First-principles data

Calculations on MgPdPt2O6 (Cmmm) (at 600 K) with DFT (r2SCAN) yield a third- to second-order force ratio F$_{3}$/F$_{2}$ in percent at classical thermal displacements of 17, a four-phonon percentage of the total scattering rate of heat-carrying phonons of 14 and a percentage of κ$_{lat}$ carried by phonon coherences of 3.
With DFT (r2SCAN), we obtain for tetragonal Al$_{2}$CO (P-4m2, no. 115) (calculated at 600 K) a third- to second-order force ratio F$_{3}$/F$_{2}$ in percent at classical thermal displacements of 19, a four-phonon percentage of the total scattering rate of heat-carrying phonons of 11 and a percentage of κ$_{lat}$ carried by phonon coherences of 2.
With DFT (r2SCAN), we obtain for cubic TiRuIrAl (F-43m, no. 216) (calculated at 600 K) a third- to second-order force ratio F$_{3}$/F$_{2}$ in percent at classical thermal displacements of 13, a four-phonon percentage of the total scattering rate of heat-carrying phonons of 5 and a percentage of κ$_{lat}$ carried by phonon coherences of 1.
Calculations on trigonal GaGeSb (P-3m1, no. 164) (calculated at 300 K) with r2SCAN+rVV10 yield a third- to second-order force ratio F$_{3}$/F$_{2}$ in percent at classical thermal displacements of 17, a four-phonon percentage of the total scattering rate of heat-carrying phonons of 13 and a percentage of κ$_{lat}$ carried by phonon coherences of 0.00.
With r2SCAN+U, we obtain for BiMn(BO3)2 (P-1) (at 300 K) a third- to second-order force ratio F$_{3}$/F$_{2}$ in percent at classical thermal displacements of 14, a four-phonon percentage of the total scattering rate of heat-carrying phonons of 7 and a percentage of κ$_{lat}$ carried by phonon coherences of 11.
Calculations on orthorhombic CdBeTe$_{2}$ (Pmc2$_{1}$, no. 26) (calculated at 300 K) with r2SCAN+rVV10 yield a third- to second-order force ratio F$_{3}$/F$_{2}$ in percent at classical thermal displacements of 21, a four-phonon percentage of the total scattering rate of heat-carrying phonons of 13 and a percentage of κ$_{lat}$ carried by phonon coherences of 1.
With r2SCAN+rVV10, we obtain for orthorhombic GeAsS (Pnna, no. 52) (calculated at 600 K) a third- to second-order force ratio F$_{3}$/F$_{2}$ in percent at classical thermal displacements of 21, a four-phonon percentage of the total scattering rate of heat-carrying phonons of 18 and a percentage of κ$_{lat}$ carried by phonon coherences of 5.
Calculations on Zr5Te4 (I4/m) (at 600 K) with DFT (r2SCAN) yield a third- to second-order force ratio F$_{3}$/F$_{2}$ in percent at classical thermal displacements of 23, a four-phonon percentage of the total scattering rate of heat-carrying phonons of 6 and a percentage of κ$_{lat}$ carried by phonon coherences of 5.
With r2SCAN+rVV10, we obtain for K2SnAs2S6 (P-3) (at 300 K) a third- to second-order force ratio F$_{3}$/F$_{2}$ in percent at classical thermal displacements of 19, a four-phonon percentage of the total scattering rate of heat-carrying phonons of 16 and a percentage of κ$_{lat}$ carried by phonon coherences of 13.
With DFT (r2SCAN), we obtain for tetragonal Mg$_{2}$SnGeP$_{4}$ (I-4, no. 82) (calculated at 300 K) a third- to second-order force ratio F$_{3}$/F$_{2}$ in percent at classical thermal displacements of 17, a four-phonon percentage of the total scattering rate of heat-carrying phonons of 6 and a percentage of κ$_{lat}$ carried by phonon coherences of 1.
Calculations on trigonal MnRhTeO$_{6}$ (P-31c, no. 163) (calculated at 600 K) with r2SCAN+U yield a third- to second-order force ratio F$_{3}$/F$_{2}$ in percent at classical thermal displacements of 20, a four-phonon percentage of the total scattering rate of heat-carrying phonons of 5 and a percentage of κ$_{lat}$ carried by phonon coherences of 9.
Calculations on DyCrO3 (Pnma) (at 600 K) with r2SCAN+U yield a third- to second-order force ratio F$_{3}$/F$_{2}$ in percent at classical thermal displacements of 19, a four-phonon percentage of the total scattering rate of heat-carrying phonons of 14 and a percentage of κ$_{lat}$ carried by phonon coherences of 11.